{"compound": "In4GeBi2S", "space_group": "I-42m, #121", "method": "PBEsol", "volume [Å³/atom]": 32.5}